Calculated properties

Compound & Space group & System & Method & Result \\
\hline
TaZrCl$_6$ & Fm$\bar{3}$m, no. 225 & - & SevenNet-0 (machine-learned potential) & ΔH$_f$ -1.2 eV/atom \\
CoRh & R$\bar{3}$m, no. 166 & under an applied pressure of 4 GPa & PBEsol & unit-cell edge length a 2.599 Å; unit-cell parameter c 12.44 Å; ρ 11.07 g/cm3; mean nearest-neighbour distance 2.560 Å; shortest Rh–X distance (X in the first shell) 2.560 Å; distance from Rh to its farthest first-shell neighbor 2.599 Å \\
Ge$_3$Si$_3$N$_8$ & Cc, no. 9 & +3% (010) biaxial strain & HSE06@PBE & computed direct gap E$_g$,dir 4.327 eV \\
ScTaSn2 & Pmn21 & - & PET-OMat-S (machine-learned potential) & bulk modulus 96 GPa \\